Relaxed structures from a DFT study of interstitial H in amorphous InGaZnO4 (cooled at 270 K/ps)

They can include metastable forms and reference structures, such as a clean host or a free molecule. Learned potentials proposed many of the starting structures, and made any amorphous part.

A periodic cell (Ga24HIn24O96Zn24, charge +1), relaxed in r2SCAN:
169
Lattice="13.0541 0 0 0 13.0541 0 0 0 13.0541" pbc="T T T"
O 11.204 4.293 0.236
O 4.365 11.835 0.25
O 9.758 2.002 0.355
In 4.697 6.84 0.418
O 10.004 11.78 0.524
O 7.208 10.293 0.672
O 9.703 8.198 0.798
Zn 3.736 3.438 0.971
Zn 6.72 4.61 1
O 0.294 12.207 1.039
In 2.487 12.595 0.955
O 0.019 2.421 1.077
O 2.204 10.068 1.146
O 4.746 9.221 1.224
Ga 11.24 2.722 1.293
Zn 9.461 0.339 1.42
O 8.778 4.894 1.399
In 9.122 10.118 1.397
Ga 0.434 10.165 1.563
O 3.031 1.615 1.677
Zn 6.694 1.714 1.713
O 6.258 6.328 1.726
Zn 12.33 6.989 1.729
In 5.571 11.085 1.914
O 5.669 3.321 2.033
O 0.422 5.239 1.984
Zn 9.418 6.676 1.981
O 3.085 7.027 1.967
Ga 3.176 8.871 2.181
O 13.027 8.593 2.442
O 5.805 0.134 2.5
O 11.089 0.653 2.587
O 8.303 1.23 2.714
In 1.434 2.519 2.669
O 2.862 4.194 2.682
Ga 12.602 12.758 2.683
Ga 2.02 5.836 2.805
O 3.226 12.102 2.846
O 10.968 3.33 3.035
O 11.061 6.457 3.148
Zn 4.096 0.778 3.16
Zn 9.111 4.221 3.157
O 10.034 9.986 3.229
O 0.07 11.067 3.317
Ga 6.659 6.482 3.477
Zn 4.647 3.983 3.553
O 6.893 10.945 3.586
O 8.455 6.14 3.747
O 0.75 0.661 3.755
In 12.387 4.801 3.828
O 3.356 9.099 3.937
In 11.949 9.307 4.047
Zn 1.844 12.02 4.118
In 9.96 1.564 4.186
O 6.332 8.131 4.158
In 7.09 13.031 4.21
O 5.22 5.655 4.372
O 1.067 6.186 4.362
O 3.955 2.308 4.504
O 0.76 3.248 4.583
Ga 9.507 10.889 4.744
O 9.102 12.661 4.668
O 8.976 3.332 4.827
Ga 6.709 9.732 4.955
In 4.497 7.704 5.123
In 10.007 6.523 5.161
Zn 13.031 1.591 5.399
Zn 2.295 9.693 5.435
O 5.182 12.802 5.351
O 0.452 8.955 5.534
O 11.433 5.074 5.643
O 11.191 10.942 5.595
O 6.867 1.769 5.658
O 10.886 8.35 5.656
Ga 5.054 1.508 5.819
Ga 1.244 7.248 5.843
O 8.307 9.992 5.825
O 11.219 1.48 5.94
O 2.383 11.543 5.894
In 2.463 3.079 6.022
O 5.212 9.69 6.035
Ga 7.852 3.242 6.244
O 3.193 4.982 6.325
O 2.848 8 6.33
Zn 5.047 5.075 6.356
Zn 4.401 11.473 6.502
Zn 10.825 12.557 6.56
O 1.338 1.31 6.847
O 6.775 4.563 6.818
Zn 12.122 9.655 6.779
O 8.947 6.913 6.897
Zn 9.357 8.783 6.94
O 5.387 6.968 7.062
O 4.166 2.259 7.198
Zn 1.132 12.386 7.158
O 9.289 0.385 7.301
In 12.461 4.75 7.346
H 6.753 1.05 7.373
O 0.738 6.461 7.431
Ga 10.354 1.871 7.766
O 8.941 3.135 7.81
O 1.247 3.758 7.81
O 12.325 12.307 7.774
In 7.251 6.409 7.872
Zn 2.436 5.434 8.044
In 4.98 8.813 8.057
O 6.49 0.728 8.258
O 4.799 10.913 8.341
O 11.701 3.042 8.403
Ga 1.272 2.095 8.609
O 12.662 9.238 8.559
O 9.737 9.708 8.657
O 1.982 11.703 8.705
Zn 8.236 12.938 8.748
O 6.996 8.451 8.765
In 4.811 1.676 9.081
O 11.823 5.709 9.143
Zn 12.943 7.258 9.075
O 3.284 8.493 9.171
O 10.464 0.864 9.514
Ga 8.482 3.683 9.52
Ga 8.109 9.671 9.549
In 1.736 9.812 9.474
Ga 12.048 12.937 9.49
O 7.531 5.235 9.582
O 2.806 2.012 9.713
Ga 11.266 9.791 9.669
O 7.494 11.426 9.657
O 0.493 0.931 9.838
O 2.943 5.475 9.852
Ga 5.631 11.407 9.858
Ga 11.636 4.112 9.992
O 8.033 2.068 10.43
In 2.472 12.79 10.378
O 4.731 12.964 10.42
O 11.753 11.366 10.475
O 5.273 3.038 10.559
Zn 2.89 7.222 10.58
O 0.919 8.07 10.552
O 9.979 3.763 10.753
O 11.187 8.503 11.021
O 12.963 3.649 11.118
In 3.473 3.984 11.137
O 5.513 10.157 11.247
O 2.26 10.836 11.241
Zn 7.309 6.077 11.315
O 8.438 9.168 11.327
In 10.023 1.656 11.384
Ga 6.736 2.698 11.615
O 9.246 6.243 11.804
O 11.865 0.725 11.943
Ga 9.708 7.958 12.008
Ga 12.832 8.331 11.974
In 0.619 1.874 12.05
O 2.184 0.556 12.233
O 6.319 7.448 12.171
Zn 5.178 0.141 12.32
O 7.552 4.212 12.286
O 3.339 7.855 12.277
Ga 6.777 9.223 12.259
In 3.669 9.905 12.417
O 2.047 3.594 12.639
In 11.84 11.797 12.559
Ga 9.476 4.628 12.69
O 4.572 4.781 12.829
O 6.407 1.414 12.851
In 0.219 4.753 12.935
O 12.711 6.788 12.904
O 12.578 9.855 12.995

A periodic cell (Ga24HIn24O96Zn24, charge +1), relaxed in HSE06:
169
Lattice="13.0541 0 0 0 13.0541 0 0 0 13.0541" pbc="T T T"
O 11.196 4.328 0.237
O 9.782 2.011 0.348
O 4.365 11.847 0.272
In 4.718 6.87 0.436
O 10.018 11.773 0.521
O 7.226 10.292 0.684
O 9.697 8.203 0.793
Zn 3.734 3.446 0.985
Zn 6.717 4.625 1.011
O 0.287 12.197 1.045
In 2.481 12.615 0.952
O 0.017 2.446 1.064
O 4.751 9.24 1.24
O 2.201 10.048 1.154
Ga 11.242 2.763 1.282
Zn 9.49 0.351 1.414
O 8.774 4.895 1.399
In 9.144 10.12 1.386
Ga 0.433 10.173 1.556
O 3.013 1.626 1.672
Zn 6.691 1.706 1.716
O 6.258 6.341 1.747
Zn 12.338 6.985 1.733
In 5.591 11.091 1.907
O 5.67 3.321 2.033
O 0.426 5.238 1.978
Zn 9.411 6.678 1.985
O 3.083 7.033 1.961
Ga 3.182 8.873 2.189
O 12.963 8.622 2.429
O 5.798 0.131 2.511
O 11.08 0.63 2.619
O 8.3 1.21 2.712
In 1.421 2.521 2.66
O 2.857 4.192 2.681
Ga 12.6 12.754 2.683
Ga 2.024 5.832 2.792
O 3.19 12.127 2.837
O 10.982 3.328 3.033
O 11.054 6.424 3.14
Zn 4.085 0.784 3.15
Zn 9.142 4.232 3.164
O 10.02 10.009 3.227
O 0.071 11.072 3.322
Ga 6.662 6.482 3.496
Zn 4.644 3.981 3.552
O 6.861 10.95 3.596
O 0.739 0.673 3.74
In 12.395 4.8 3.826
O 8.458 6.14 3.758
O 3.365 9.092 3.939
In 11.935 9.34 4.046
Zn 1.829 12.032 4.125
In 9.943 1.547 4.187
O 6.333 8.124 4.179
In 7.077 13.028 4.212
O 1.071 6.177 4.345
O 5.216 5.657 4.376
O 3.959 2.304 4.512
O 0.771 3.249 4.571
Ga 9.494 10.895 4.749
O 9.073 12.659 4.681
O 8.978 3.313 4.822
Ga 6.7 9.733 4.955
In 4.502 7.712 5.13
In 10.019 6.52 5.159
Zn 13.02 1.604 5.382
Zn 2.277 9.665 5.428
O 5.195 12.804 5.371
O 0.438 8.923 5.521
O 11.462 5.097 5.643
O 10.867 8.354 5.629
O 11.177 10.93 5.597
O 6.866 1.772 5.663
Ga 5.058 1.508 5.824
Ga 1.24 7.223 5.832
O 8.296 9.99 5.817
O 11.21 1.475 5.931
O 2.373 11.516 5.891
In 2.468 3.061 6.025
O 5.212 9.682 6.043
Ga 7.854 3.243 6.239
O 3.196 4.943 6.348
O 2.842 7.969 6.306
Zn 5.049 5.089 6.357
Zn 4.395 11.463 6.497
Zn 10.848 12.559 6.556
O 1.34 1.297 6.816
O 6.786 4.571 6.801
Zn 12.113 9.613 6.769
O 8.946 6.904 6.883
Zn 9.34 8.777 6.928
O 5.399 6.975 7.062
O 4.176 2.255 7.201
Zn 1.141 12.373 7.168
O 9.312 0.365 7.318
H 6.746 1.076 7.377
In 12.46 4.745 7.354
O 0.741 6.44 7.424
Ga 10.341 1.868 7.772
O 8.92 3.119 7.814
O 1.234 3.723 7.816
O 12.331 12.32 7.778
In 7.259 6.401 7.858
Zn 2.42 5.398 8.055
In 4.999 8.81 8.059
O 6.491 0.752 8.259
O 4.805 10.9 8.345
O 11.663 3.069 8.393
Ga 1.28 2.046 8.583
O 12.65 9.235 8.559
O 9.736 9.683 8.66
O 1.957 11.698 8.732
Zn 8.21 12.909 8.714
O 6.998 8.437 8.769
In 4.813 1.672 9.086
O 11.846 5.707 9.147
Zn 12.951 7.267 9.064
O 3.291 8.5 9.146
O 10.47 0.888 9.524
Ga 8.482 3.687 9.52
Ga 8.112 9.656 9.547
In 1.764 9.817 9.492
Ga 12.036 12.94 9.488
O 7.528 5.237 9.569
O 7.486 11.403 9.64
O 2.808 1.866 9.652
Ga 11.265 9.789 9.669
O 0.457 0.954 9.836
O 2.965 5.484 9.859
Ga 5.628 11.39 9.864
Ga 11.632 4.114 9.99
O 8.03 2.093 10.446
In 2.487 12.797 10.379
O 4.755 12.953 10.425
O 0.929 8.09 10.546
O 11.726 11.371 10.471
O 5.237 3.023 10.587
Zn 2.909 7.249 10.571
O 9.976 3.772 10.751
O 11.192 8.507 11.029
O 12.933 3.648 11.143
In 3.517 4.068 11.189
O 2.317 10.841 11.234
Zn 7.315 6.085 11.306
O 8.441 9.167 11.325
O 5.524 10.169 11.276
In 10.03 1.673 11.381
Ga 6.73 2.706 11.621
O 9.246 6.251 11.801
O 11.855 0.722 11.952
In 0.601 1.875 12.033
Ga 9.711 7.963 12.006
Ga 12.84 8.333 11.971
O 2.13 0.537 12.232
O 6.339 7.456 12.191
Zn 5.206 0.121 12.315
O 7.54 4.223 12.287
O 3.384 7.868 12.27
Ga 6.79 9.229 12.268
In 3.681 9.914 12.441
In 11.841 11.799 12.55
O 2.056 3.613 12.611
Ga 9.466 4.643 12.69
O 6.411 1.417 12.85
In 0.218 4.756 12.934
O 4.581 4.816 12.864
O 12.75 6.793 12.904
O 12.606 9.87 12.97
